Computed values

r2SCAN gives Nb on Ti's site in amorphous TiSi (mean over sites) (remark: a learned potential made the glass) a net atomic charge of Nb from Bader analysis of 0.67 e, a volume enclosed by the zero-flux surfaces around Nb of 16.1 Å³, a magnetic moment on Nb of 0 Bohr magnetons and a nearest-neighbor distance of Nb of 2.59 Å. r2SCAN gives Nb_i diffusion in TaSi2 (P6222, no. 180) a niobium Bader net charge in the minimum-energy state of 0.45 e, a magnetic moment of Nb in the lowest-energy state of 0 Bohr magnetons, a defect relaxation volume in the ground state of 23.6 Å³, a closest Nb-Si contact in the lowest-energy structure of 2.36 Å and a closest Nb-Ta contact in the lowest-energy structure of 2.59 Å.